Task: estimate the r2SCAN result for ScSi2 in I4_1/amd.
Answer: E_form -0.4 eV/atom

Task: estimate the SevenNet-l3i5 (machine-learned potential) result for Ta2CrPd9 in P4/mmm.
Answer: E_form -0.4 eV/atom

Task: estimate the LDA result for TiO in P-62m (remark: doubtful: it includes the strain energy of another functional's geometry).
Answer: E_form -3.0 eV/atom
Experiment gives TiO (cubic, Fm-3m) a formation enthalpy of -519 kJ/mol (298 K).

Q: What does PET-OMat-S (machine-learned potential) give for AlPt12Fe3 in P4/mmm (remark: not the ground state)?
A: The E_form is -0.3 eV/atom.